Simulation summary

[r²SCAN] tetragonal BaWO4 (barium tungstate) (I4_1/amd, tetragonal): m* of holes parallel to the (001) plane = 3.7 m₀, m_h* along c = 4.7 m₀
[r²SCAN] tetragonal MgRh2PdC (P4/mmm, tetragonal): resistivity × MFP, worst axis = 49.0 ×10⁻¹⁶ Ω m²
[r²SCAN] tetragonal Ni3CuAl4 (P4/mmm, tetragonal): shear modulus μ = 79.4 GPa, modulus of elasticity in tension = 205 GPa, Poisson coefficient = 0.29, ρ = 6.01 g/cm3, incompressibility K = 166 GPa, A_U = 2.0
[r²SCAN] Sc4GaSnO (Cmcm): site-projected magnetic moment of Ga = -0.03 μB, site-projected magnetic moment of Sn = -0.03 μB